Calculated properties

DFT-r2SCAN predicts that a neutral scandium vacancy in Ir5Sc2B2Si in P4/mbm (vs. pure elements, 40 atoms/cell) has a formation energy of 4.04 eV.
DFT-PBEsol predicts that a neutral Rb vacancy in RbCd4P2As in R-3m (32-atom cell, from the pure elements) has a formation energy of 2.08 eV.